Task: estimate the TASK result for lead-tin yellow type I (I4/mmm, tetragonal) (at a pressure of 3 GPa).
Answer: average electron effective mass 0.44 mₑ

Task: estimate the HSE06 result for Zn₃PbSSe₃ (Pmm2, orthorhombic).
Answer: average electron effective mass 0.29 mₑ

Q: What does r2SCAN+D3(BJ) give for HfPtS4 (P1) (at 3 GPa)?
A: The average electron effective mass is 0.67 mₑ.

Task: estimate the TASK result for C₂H₈N₂ (P2₁/c, monoclinic).
Answer: average electron effective mass 0.66 mₑ